Task: estimate the hybrid DFT (HSE06) result for a near-interface carbon interstitial in SiO2/4H-SiC(11-20) (0.9 Å into the 4H-SiC from interface 1, bonded to 1 C + 2 Si at charge +2, bonded to 1 C + 3 Si at charge -2) (remark: one site in one model; one charge is only metastable; a lower state of another sort isn't counted; the defect moves or rebonds away from this site; not converged with the cell's size; this method missed its lab check).
Answer: Et − Ev (0/-2), 4H-SiC 3.63 eV, energy of the 4H-SiC CBM above the 0/-2 transition level -0.49 eV, defect level (0/-2) above EV of a-SiO2 6.03 eV and E_CBM(a-SiO2) − ε(0/-2) 1.44 eV

Task: estimate the rev-vdW-DF2//r2SCAN+rVV10 result for the reaction HfCp(NMe2)3 → C11H22HfN3* + H* (by C-H scission; HfCp(NMe2)3 = (cyclopentadienyl)tris(dimethylamido)hafnium) at a full inhibitor layer of benzotriazole (bound by benzotriazole → C6H4N3* + ½ H2; 4.7 per nm²), less one molecule per cell, on clean (111) surface of copper (1.48 nm² supercell) (remark: not checked against measurements; the inhibitors move aside, over an unknown barrier).
Answer: ETS relative to the separated reactants 1.73 eV, surface reaction barrier starting from the adsorbed state 2.40 eV and TS energy on the inhibited surface relative to that on the uninhibited surface, each at its best site 2.07 eV

Task: estimate the RPBE//rev-vdW-DF2 result for the reaction CoCl* → Co* + Cl* on Co/Si-terminated CoSi(100) precovered with 15.4 Si per nm² (1.17 nm² cell) (remark: the surface itself rearranges; the layer rearranges into a higher form than its reference, and a lower one may exist; the top lies below the separated reactants or products).
Answer: transition-state energy relative to the adsorbed reactant -0.18 eV, reverse activation energy relative to the separately adsorbed products 1.05 eV and transition-state destabilisation relative to the clean surface, both energies referenced to the gas (positive = less stable) -1.29 eV

Task: estimate the binary-encounter-Bethe (BEB) theory on Hartree-Fock orbitals with an ωB97M-V threshold result for gaseous In(vinyl)2 (name: divinylindium) (remark: not checked against measurements).
Answer: Maxwell-averaged electron ionisation rate coefficient ⟨σv⟩ at Te = 2 eV 9.3e-16 m³/s, Maxwell-averaged electron ionisation rate coefficient ⟨σv⟩ at Te = 3 eV 5.2e-15 m³/s, Maxwell-averaged electron ionisation rate coefficient ⟨σv⟩ at Te = 5 eV 2.6e-14 m³/s and Maxwell-averaged electron ionisation rate coefficient ⟨σv⟩ at Te = 10 eV 1.1e-13 m³/s

Q: What does PBEsol + Boltzmann transport with a constant relaxation time give for Sn3Zr5P (#193) (r2SCAN-relaxed structure) (remark: the same calculation in r2SCAN missed its lab check on Hall coefficients for a constant mean free path; a component's sign depends on the scattering that is assumed)?
A: The low-field ordinary Hall constant at 295 K for a field applied along the a direction (positive if hole-like) is 6.42 ×10⁻¹⁰ m³/C, the initial slope dρ_H/dB of the ordinary Hall resistivity at 295 K for B ∥ c (negative if electron-like) is -2.65 ×10⁻¹⁰ m³/C and the orientationally averaged weak-field ordinary Hall coefficient at 295 K is 3.39 ×10⁻¹⁰ m³/C.

Task: estimate the transition-state theory on rev-vdW-DF2//r2SCAN+rVV10 (no better than guessing on published processes) result for the initial uptake of tetrakis(dimethylamido)hafnium after the inhibitor butanal (100 Pa; a layer with a one-molecule gap in each cell wherever it stays) on clean (110) surface of molybdenum in comparison with amorphous HfO2 bearing 6.7 OH per square nanometer (10 Pa precursor partial pressure) (remark: this method missed its lab check on sticking probabilities; first steps on ideal surfaces, not a film's selectivity; one patch of a glass that a learned potential made; this approach missed its lab check on selectivity; uptake on HfO2 is rough; uptake on Mo(110) may be too high).
Answer: log10 of the ratio of the uptake rate on Mo(110) to that on HfO2 at 150 °C -28.2, log10 of the ratio of the uptake rate on Mo(110) to that on HfO2 at 250 °C -24.8 and log10 of the ratio of the uptake rate on Mo(110) to that on HfO2 at 350 °C -22.2

Q: What does DFT (PBEsol) give for Ti-site Cr (Cr_Ti) in C54 titanium disilicide (remark: not checked against measurements)?
A: The relaxation volume is -7.2 Å^3, the local magnetic moment on the solute atom is 0.0 μ_B, the ΔM_tot (defective minus pristine cell) is 0.0 μ_B, the strain derivative of the formation energy under tensile biaxial strain in the (001) plane is 111 meV/% and the strain coefficient of the formation energy for uniaxial stress along [100], tension positive is 50 meV/%.

Task: estimate the ωB97M-V//ωB97X-D3(BJ) result for gaseous CoI(CO)2 (name: dicarbonyliodocobalt) (remark: spin-contaminated).
Answer: E(anion, optimized) − E(anion, neutral geometry) -0.33 eV

Task: estimate the HSE06 (partly with r2SCAN force constants) + T-matrix and Boltzmann transport result for Si-site Y (Y_Si) in 4H-silicon carbide (#186) (4H, Si(k) site, q = -1, free-carrier scattering neglected, directionally averaged) (remark: the same calculation in r2SCAN missed its lab check on dopants that give free carriers; the defect's scattering is probably a little low; from a small supercell, whose images affect the defect strongly).
Answer: defect density required to reduce the lattice thermal conductivity by 10% at 300 K 1.1e+18 cm⁻³ and defect density required to reduce the lattice thermal conductivity by 50% at 300 K 3.6e+19 cm⁻³

Task: estimate the transition-state theory on optB88-vdW//r2SCAN+rVV10 result for tetrakis(dimethylamido)hafnium adsorbed on a full inhibitor layer of butanethiol (bound by BuSH → C4H9* + S* + ½ H2; 2.7 per nm²) on clean (110) surface of tungsten (1.48 nm² supercell, gas pressure 10 Pa) (remark: not checked against measurements; with estimated vibrations).
Answer: log10(θ) at adsorption-desorption equilibrium for the intact molecule, 250 °C, reactions ignored -5.5

Task: estimate the PBE0-D3(BJ)//ωB97X-D3(BJ) result for the gas-phase dissociative electron attachment e⁻ + SiMeF2 → SiF2⁻ + CH3 (remark: not checked against measurements).
Answer: thermochemical threshold at 0 K 1.49 eV

Q: What does DFT (PBEsol) give for a stack of amorphous Al2O3 between W(110) electrodes with 6.2 more O per nm² (interface 1) (remark: one small model of the interface; the same calculation in HSE06 failed its lab check on electron barriers)?
A: The hole Schottky barrier height at the metal/oxide interface is 2.94 eV.